Relaxed structures from a DFT study of CH4 adsorbed on Ge(100)-(2×1), with one SH and one H on each dimer, and every SH on the same side of the row

They can include metastable forms and reference structures, such as a clean host or a free molecule. Learned potentials proposed many of the starting structures, and made any amorphous part.

A slab (CGe56H28S4), relaxed in r2SCAN+rVV10 with the first 32 atoms held:
89
Lattice="11.3135 0 0 0 11.3135 0 0 0 29" pbc="T T F"
H 3.677 0.849 5.008
H 9.332 0.846 5.002
H 4.809 1.98 5.006
H 10.468 1.982 5.001
H 0.847 3.673 5.001
H 6.505 3.678 5.008
H 1.982 4.81 5.002
H 7.637 4.81 5.006
H 3.675 6.502 5
H 9.333 6.506 5.008
H 4.812 7.638 5.001
H 10.465 7.64 5.005
H 0.85 9.334 5.009
H 6.503 9.33 5.001
H 1.98 10.467 5.006
H 7.641 10.466 5
Ge 2.828 0 5.938
Ge 8.485 0 5.938
Ge 0 2.828 5.938
Ge 5.657 2.828 5.938
Ge 2.828 5.657 5.938
Ge 8.485 5.657 5.938
Ge 0 8.485 5.938
Ge 5.657 8.485 5.938
Ge 1.414 1.414 7.353
Ge 7.071 1.414 7.353
Ge 4.243 4.243 7.353
Ge 9.899 4.243 7.353
Ge 1.414 7.071 7.353
Ge 7.071 7.071 7.353
Ge 4.243 9.899 7.353
Ge 9.899 9.899 7.353
Ge 11.293 0.022 8.763
Ge 2.807 2.849 8.761
Ge 8.508 2.806 8.756
Ge 0.022 5.634 8.757
Ge 5.635 5.68 8.761
Ge 2.848 8.466 8.757
Ge 8.462 8.507 8.76
Ge 5.676 11.293 8.757
Ge 4.242 1.412 10.089
Ge 7.074 4.24 10.084
Ge 9.901 7.07 10.082
Ge 1.418 9.901 10.091
Ge 9.898 1.417 10.254
Ge 1.412 4.242 10.253
Ge 4.237 7.075 10.251
Ge 7.067 9.901 10.251
Ge 5.666 2.822 11.448
Ge 8.496 5.647 11.447
Ge 0.007 8.476 11.447
Ge 2.838 11.306 11.464
Ge 8.476 0.007 11.707
Ge 11.31 2.833 11.716
Ge 2.82 5.665 11.71
Ge 5.645 8.494 11.71
Ge 1.494 1.339 13.001
Ge 6.986 1.486 13.017
Ge 4.314 4.164 12.983
Ge 9.827 4.327 13.021
Ge 7.148 6.997 12.975
Ge 1.33 7.149 13.02
Ge 9.975 9.825 12.977
Ge 4.168 9.981 13.036
Ge 6.21 5.107 14.227
Ge 9.005 7.966 14.239
Ge 5.13 0.535 14.295
Ge 3.353 2.313 14.265
Ge 7.974 3.337 14.27
Ge 10.784 6.188 14.291
Ge 2.294 9.01 14.279
Ge 0.519 10.787 14.254
H 5.508 0.189 15.741
H 8.311 3 15.73
H 11.141 5.833 15.741
H 2.636 8.637 15.729
H 4.932 6.578 16.148
S 8.37 8.743 16.247
S 11.269 0.2 16.294
S 2.662 2.95 16.296
S 5.791 5.572 16.402
H 3.722 3.765 16.495
H 7.728 7.61 16.607
H 10.64 10.374 16.647
H 5.208 9.065 16.786
C 4.77 9.075 17.784
H 4.169 8.179 17.934
H 4.138 9.955 17.892
H 5.569 9.102 18.523

A slab (CGe56H28S4), relaxed in r2SCAN+rVV10 with the first 32 atoms held:
89
Lattice="11.3135 0 0 0 11.3135 0 0 0 29" pbc="T T F"
H 3.677 0.849 5.008
H 9.332 0.846 5.002
H 4.809 1.98 5.006
H 10.468 1.982 5.001
H 0.847 3.673 5.001
H 6.505 3.678 5.008
H 1.982 4.81 5.002
H 7.637 4.81 5.006
H 3.675 6.502 5
H 9.333 6.506 5.008
H 4.812 7.638 5.001
H 10.465 7.64 5.005
H 0.85 9.334 5.009
H 6.503 9.33 5.001
H 1.98 10.467 5.006
H 7.641 10.466 5
Ge 2.828 0 5.938
Ge 8.485 0 5.938
Ge 0 2.828 5.938
Ge 5.657 2.828 5.938
Ge 2.828 5.657 5.938
Ge 8.485 5.657 5.938
Ge 0 8.485 5.938
Ge 5.657 8.485 5.938
Ge 1.414 1.414 7.353
Ge 7.071 1.414 7.353
Ge 4.243 4.243 7.353
Ge 9.899 4.243 7.353
Ge 1.414 7.071 7.353
Ge 7.071 7.071 7.353
Ge 4.243 9.899 7.353
Ge 9.899 9.899 7.353
Ge 11.293 0.022 8.763
Ge 2.807 2.849 8.761
Ge 8.508 2.806 8.756
Ge 0.023 5.634 8.757
Ge 5.635 5.68 8.761
Ge 2.848 8.466 8.757
Ge 8.462 8.507 8.76
Ge 5.677 11.293 8.757
Ge 4.242 1.411 10.09
Ge 7.074 4.24 10.084
Ge 9.902 7.07 10.082
Ge 1.419 9.901 10.092
Ge 9.899 1.417 10.254
Ge 1.412 4.241 10.253
Ge 4.238 7.075 10.251
Ge 7.067 9.901 10.251
Ge 5.666 2.822 11.449
Ge 8.497 5.647 11.446
Ge 0.008 8.477 11.448
Ge 2.84 11.305 11.465
Ge 8.477 0.007 11.707
Ge 11.311 2.832 11.717
Ge 2.82 5.664 11.709
Ge 5.645 8.494 11.71
Ge 1.495 1.337 13.001
Ge 6.986 1.486 13.017
Ge 4.314 4.164 12.983
Ge 9.828 4.326 13.021
Ge 7.148 6.997 12.975
Ge 1.33 7.148 13.018
Ge 9.976 9.825 12.979
Ge 4.169 9.979 13.039
Ge 6.209 5.108 14.228
Ge 9.007 7.965 14.238
Ge 5.132 0.534 14.296
Ge 3.354 2.312 14.265
Ge 7.974 3.337 14.271
Ge 10.785 6.187 14.29
Ge 2.295 9.007 14.279
Ge 0.522 10.786 14.256
H 5.513 0.192 15.741
H 8.311 2.999 15.73
H 11.143 5.831 15.74
H 2.634 8.629 15.729
H 4.909 6.563 16.149
S 8.385 8.743 16.249
S 11.278 0.196 16.3
S 2.665 2.946 16.297
S 5.787 5.574 16.403
H 3.722 3.765 16.494
H 7.742 7.613 16.612
H 5.162 9.052 16.742
H 10.649 10.37 16.652
C 4.753 9.205 17.741
H 4.048 10.034 17.72
H 4.242 8.304 18.075
H 5.568 9.435 18.424

A slab (CGe56H28S4), relaxed in r2SCAN+rVV10 with the first 32 atoms held:
89
Lattice="11.3135 0 0 0 11.3135 0 0 0 29" pbc="T T F"
H 3.677 0.849 5.008
H 9.332 0.846 5.002
H 4.809 1.98 5.006
H 10.468 1.982 5.001
H 0.847 3.673 5.001
H 6.505 3.678 5.008
H 1.982 4.81 5.002
H 7.637 4.81 5.006
H 3.675 6.502 5
H 9.333 6.506 5.008
H 4.812 7.638 5.001
H 10.465 7.64 5.005
H 0.85 9.334 5.009
H 6.503 9.33 5.001
H 1.98 10.467 5.006
H 7.641 10.466 5
Ge 2.828 0 5.938
Ge 8.485 0 5.938
Ge 0 2.828 5.938
Ge 5.657 2.828 5.938
Ge 2.828 5.657 5.938
Ge 8.485 5.657 5.938
Ge 0 8.485 5.938
Ge 5.657 8.485 5.938
Ge 1.414 1.414 7.353
Ge 7.071 1.414 7.353
Ge 4.243 4.243 7.353
Ge 9.899 4.243 7.353
Ge 1.414 7.071 7.353
Ge 7.071 7.071 7.353
Ge 4.243 9.899 7.353
Ge 9.899 9.899 7.353
Ge 11.292 0.02 8.763
Ge 8.508 2.806 8.756
Ge 2.806 2.852 8.76
Ge 0.022 5.635 8.757
Ge 5.634 5.679 8.761
Ge 2.848 8.466 8.757
Ge 8.465 8.507 8.761
Ge 5.677 11.293 8.757
Ge 4.242 1.414 10.085
Ge 7.072 4.239 10.084
Ge 9.904 7.071 10.086
Ge 1.416 9.898 10.092
Ge 7.069 9.901 10.25
Ge 9.898 1.416 10.254
Ge 1.412 4.244 10.254
Ge 4.236 7.073 10.251
Ge 8.493 5.648 11.445
Ge 5.666 2.819 11.45
Ge 0.013 8.473 11.458
Ge 2.836 11.311 11.454
Ge 8.477 0.006 11.709
Ge 11.31 2.833 11.714
Ge 2.819 5.665 11.714
Ge 5.646 8.494 11.705
Ge 1.494 1.339 12.996
Ge 6.986 1.484 13.022
Ge 4.315 4.162 12.983
Ge 9.824 4.326 13.015
Ge 7.146 6.998 12.976
Ge 1.336 7.147 13.038
Ge 9.977 9.824 12.983
Ge 4.167 9.985 13.019
Ge 6.208 5.108 14.228
Ge 9.007 7.963 14.241
Ge 5.127 0.528 14.293
Ge 3.353 2.31 14.263
Ge 7.974 3.338 14.271
Ge 10.779 6.181 14.292
Ge 2.306 9.021 14.279
Ge 0.523 10.79 14.255
H 5.493 0.163 15.737
H 8.316 3.004 15.73
H 11.112 5.808 15.742
H 2.684 8.683 15.729
H 4.903 6.559 16.149
S 11.272 0.199 16.298
S 2.646 2.944 16.289
S 8.396 8.719 16.264
S 5.776 5.567 16.403
H 3.688 3.78 16.489
H 7.785 7.571 16.628
H 10.639 10.374 16.645
H 2.27 6.195 16.672
C 2.075 6.558 17.681
H 1.25 7.268 17.656
H 2.962 7.049 18.077
H 1.811 5.714 18.315
